Calculated properties

A H interstitial neighboring a substitutional Mg impurity at the Ga site (H_{i}–Mg_{Ga}) in monoclinic Ga2O3 (net charge 0, at the Ga lattice position having 6 O atoms 1.94 to 2.07 Å away) was studied in DFT (r2SCAN), where its Bader charge of one Ga atom 4.1 Å from the defect center equals 2.00 e.

Within DFT (r2SCAN), the recoil ejection of Cl from the surface of Cl-modified Cu(100) (1.0 Cl nm⁻² added to the bare surface) (outermost Cl atom with 4 Cl-Cu bonds to the surface, recoil along the outward surface normal, 1.01 nm² cell, 0 K) (remark: this method missed its lab check on differences between elements' cohesive energies) is found to have an E_removal (neutral Cl to infinite separation, unrelaxed) of 3.60 eV.

A Ga atom (neighbours O at 1.83, 1.90 and 1.93 Å; nearest metal Ga at 2.73 Å; 1.97 Å from the defect) with the most spin in its sphere at an O vacancy (charge +1; the missing O was bonded to 1 Ga and 3 Zn; nearest metals Ga at 2.0 Å, Zn at 2.2 Å, Zn at 2.3 Å, Zn at 2.7 Å and Zn at 3.3 Å) in amorphous Ga-Zn oxide (Ga:Zn = 1:2) was studied in DFT (r2SCAN) (remark: not checked against measurements; a learned potential made the glass; this method's Ga and In couplings were 30 to 70% too small in two measured radicals; the isotropic part lacks core polarization; this form is never the stable one in HSE06), where its isotropic hyperfine coupling a_iso of gallium-69 equals 2255 MHz, its principal hyperfine parameter Aii(⁶⁹Ga), smallest by absolute value equals 2190 MHz, its ⁶⁹Ga hyperfine principal value (intermediate in magnitude) equals 2193 MHz and its principal ⁶⁹Ga hyperfine coupling constant of largest magnitude equals 2383 MHz.

an extra Mo atom in amorphous HfSiO4 (charge +2, mean over cells' lowest sites) was studied in DFT (r2SCAN) (remark: this method missed its lab check; a learned potential made the glass), where its distance between Mo and the closest atom equals 2.12 Å.

The reaction [C2H5O]* + Hf(NMe2)4 → NMe2* + [C2H5O]Hf(NMe2)3 (Hf(NMe2)4 = tetrakis(dimethylamido)hafnium) at a full inhibitor layer of ethanol (bound by EtOH → C2H5O* + ½ H2; 6.7 per nm²) on clean TiN(100) (at a gas pressure of 10 Pa, in a 1.78 nm² simulation cell) was studied in transition-state theory on rev-vdW-DF2//r2SCAN+rVV10 (remark: not checked against measurements; from a constrained structure, not a true saddle; with estimated vibrations), where its activation energy of the reaction from the adsorbed state, from the local Arrhenius slope at 250 °C equals 4.36 eV, its base-10 logarithm of the unimolecular rate constant from the adsorbed state in s⁻¹ at 250 °C equals -34.2 and its log10 of the reaction probability at 250 °C equals -49.7.

Within r2SCAN ΔSCF, an O atom (bonded to 3 Hf at 1.99 to 2.23 Å; 2.2 Å from the defect's centre; 3.8 Å into the monoclinic HfO2(010) from the electrode's outer plane) at an O vacancy (1.6 Å into the monoclinic HfO2(010) from the electrode's outer plane) in a stack of m-HfO2(010) with TiN(001) top and bottom electrodes and 7.5 additional O atoms per nm² (remark: atoms' shifts narrowly missed their lab check; one small model of the interface; a lower structure may be missing) is found to have an O 1s binding energy shift with respect to the same atom without the defect of 0.49 eV.

Within r2SCAN+rVV10, the reaction Si-O + HBr → Si-Br + H-O of one molecule with one Si-O bond in hybrid organosilica glass (SiCOH) with CH2 substituted for one in four bridging oxygens (simulation cell Si32C16O48H32) (single site chosen for a low-energy transition state: bond length 1.63 Å, Si under attack with 3 O and 1 C neighbors, departing O with 2 Si neighbors and a bond angle of 130°) (remark: not checked against measurements; the glass is a bond-switching model) is found to have a pre-reaction complex (PRC) formation energy from the free gas molecule and the empty glass host of -0.27 eV.

Within LAK + Boltzmann transport with a constant mean free path, Ir3Sn7 intermetallic [Im-3m, #229] (at the r2SCAN equilibrium geometry) (remark: not checked against measurements; its Fermi surface is small, so slight doping could change this greatly) is found to have a Δρ⊥/ρ0 (orbital, averaged over three axes, Bλ = 100 T·nm) of 6.3 %, a Δρ⊥/ρ0 (orbital, averaged over three axes, Bλ = 1000 T·nm) of 360 %, an orbital contribution to the longitudinal magnetoresistance at Bλ = 100 T nm, averaged over x, y and z of 0.50 % and an orbital contribution to the longitudinal magnetoresistance at Bλ = 1000 T nm, averaged over x, y and z of 3.2 %.

polar orthorhombic Hf0.5Zr0.5O2 (space group 29) with cation-site Gd at 6.25% and compensating O vacancies on 1.56% of the O sublattice ((001) epitaxial film, +3% biaxial strain, alloy modeled by one Hf15Zr15Gd2O63 SQS, polarization reversal of 32 formula units along the lowest path found without constraints) was studied in HSE06 on r2SCAN+rVV10 geometries (remark: not checked against measurements; the path passes a structure below both polar states; its saddle is one of uniform reversal), where its activation barrier for ferroelectric switching equals 16.1 meV per formula unit.

Within DFT (r2SCAN), an O atom (bonded to 4 In; 2.82 Å from the defect) at an O vacancy (charge +2; the missing O was bonded to 3 In and 1 Ga; nearest metals Ga at 2.1 Å, In at 2.5 Å, In at 2.5 Å, In at 2.7 Å and In at 3.3 Å) in a-In–Ga–Zn–O with cation ratio In:Ga:Zn = 3:1:1 (remark: such values missed their lab check; a learned potential made the glass) is found to have a ¹⁷O C_Q of 3.59 MHz and a quadrupole asymmetry parameter η of 0.77.

NiO/Ni(111) was studied in optB88-vdW//rev-vdW-DF2 (remark: the same calculation in rev-vdW-DF2 missed its lab check on binding energies), where its adsorption free energy in the harmonic approximation at 200 °C and 10 Pa equals -2.79 eV, its adsorption free energy in the harmonic approximation at 300 °C and 10 Pa equals -2.54 eV and its adsorption free energy in the harmonic approximation at 400 °C and 10 Pa equals -2.28 eV.

freestanding monolayer 2H-MoTe2 with SH at the Te site was studied in dielectric-dependent range-separated hybrid r2SCAN (remark: the defect holds the carrier little better than the perfect sheet does; such values missed their lab check), where its (−/2−) thermodynamic transition level above the valence band edge equals 2.18 eV, its (−/2−) thermodynamic transition level below the conduction band edge equals -0.28 eV and its position of the -1/-2 defect transition level relative to E_vac equals -3.22 eV.

Within PBE0-D3(BJ)/SMD//B3LYP-D4 with 12 explicit outer waters, the aqueous equilibrium [Co(H2O)6]²⁺ + H2NSO3⁻ ⇌ [Co(H2NSO3)(H2O)5]⁺ + H2O (ligand, in any protonation state: sulfamate) (remark: the same calculation in ωB97M-V/SMD missed its lab check; the method's mean absolute error on like measurements is 2.2 log units) is found to have a binding constant expressed as log10 K at 25 °C of 4.3.

the aqueous deprotonation reaction [Cr(HO2)2(H2O)4]⁺ → [Cr(HO2)2(OH)(H2O)3] + H⁺ (ligand, in any protonation state: peroxide) was studied in r2SCAN-D4/SMD//B3LYP-D4 with 12 explicit outer waters (remark: the same calculation in ωB97M-V/SMD missed its lab check; the method's mean absolute error on like measurements is 2.6 log units), where its ionisation constant pKa at 25 °C equals 2.4.

Within RPBE//rev-vdW-DF2, the dissociation of adsorbed CCCHCHCHCC into adsorbed CCCHCCHCC and H on Ru(10-15) (remark: not checked against measurements) is found to have a ΔE of reaction with adsorbates at infinite separation of 0.29 eV.

Within B2GP-PLYP-D3(BJ)//ωB97X-D3(BJ), the electron-induced loss of a singly charged chlorine cation from gas-phase SbH2Cl leaving neutral SbH2 and 2 free electrons (remark: not checked against measurements) is found to have a 0 K thermochemical limit for the reaction of 16.05 eV.

Within DFT (r2SCAN), a H interstitial neighboring a substitutional Mg impurity at the Si site (H_{i}–Mg_{Si}) in low quartz (SiO2) (charge -1, atom: O with 1 Si at 1.56 Å and 1 Mg at 1.84 Å, 1.8 Å from the defect) is found to have a ground-state Bader charge of O of -1.59 e and a shift in the QTAIM atomic charge of O from its value in the defect-free crystal of 0.03 e.

Within rev-vdW-DF2//r2SCAN+rVV10, Si2Cl6 adsorbed on Si0.5Ge0.5(100)-(2×1), with one Cl on each dimer atom (coverage 0.82 per nm², intact) (remark: not checked against measurements; one random arrangement of the alloy) is found to have an adsorption energy (negative if bound) of -0.37 eV.

Within DFT (PBEsol), monoclinic (P21/c) ZrO2 with Sr on 3.12% of the cation sites and compensating vacancies on 1.56% of the O sites (clamped to the polar phase's (111) plane at +2% biaxial strain, in its own lowest orientation, one quasi-random Zr31SrO63 cell) (remark: not checked against measurements) is found to have a smallest of the three pseudocubic lattice parameters of 4.971 Å, an intermediate axis length of the pseudocubic unit cell of 5.139 Å and a pseudocubic long-axis length of 5.341 Å.

An O atom (bonded to 1 In and 2 Zn; 3.77 Å from the defect) at an O vacancy (charge 0; the missing O was bonded to 1 In and 2 Ga; nearest metals Ga at 1.5 Å, Ga at 1.7 Å, In at 2.4 Å, In at 3.2 Å and Ga at 3.6 Å) in amorphous InGaZnO4 generated with a cooling rate of 3 K/ps was studied in DFT (r2SCAN) (remark: not checked against measurements; a learned potential made the glass; with the core hole its sign may differ), where its initial-state oxygen 1s core-electron binding energy minus its mean value in the film without defects equals -0.45 eV and its O 1s binding energy shift in the initial-state approximation, relative to the same atom without the defect equals -0.18 eV.

Within B2GP-PLYP-D3(BJ)//ωB97X-D3(BJ), the loss of SH from Sb(SH)3 to give Sb(SH)2 in the gas phase (remark: not checked against measurements) is found to have a BDE at 0 K of 2.52 eV.

the gas-phase dissociative electron attachment e⁻ + ReO(NMe2) → Re(NMe2)⁻ + O was studied in CCSD(T)//ωB97X-D3(BJ) (remark: not checked against measurements; some of this molecule's thresholds have a large triples correction), where its 0 K thermochemical limit for the reaction equals 6.14 eV.

the Σ61 (954)[-111] symmetric tilt grain boundary in bcc Ta was studied in PBEsol + Landauer transport (remark: the same calculation in r2SCAN missed its lab check; may depend on the cell's size), where its RA equals 0.503 fΩ m², its ⟨R⟩, average electron reflection probability equals 47.1 % and its Landauer conductance divided by cross-sectional area equals 0.9375 ×10¹⁵ S/m².

Mn solute at the Σ3 (112)[1-10] STGB in fcc Rh (substitutional at a Rh site 1.4 Å from the GB plane, one solute per 0.71 nm²) was studied in DFT (r2SCAN) (remark: this method missed its lab check), where its segregation energy ΔE_seg from a bulk Rh substitutional site (negative if bound) equals -0.01 eV.